Simulation summary

Calculations on the reaction H2O* + O* → 2 OH* on Ni/Si-terminated NiSi(111) precovered with 13.0 O per nm² (1.16 nm² cell) with rev-vdW-DF2 (remark: the layer has a lower arrangement that the search missed; the surface itself rearranges; the layer rearranges into a lower form than its reference; may include a further rebuilding of the surface) yield an O–H distance in the transition state, breaking bond of 1.22 Å, a H–O distance in the transition state, forming bond of 1.22 Å, a magnitude of the TS imaginary frequency with the slab atoms held fixed of 446 cm^-1 and a net adsorbate charge at the transition state from Bader analysis of -1.65 e.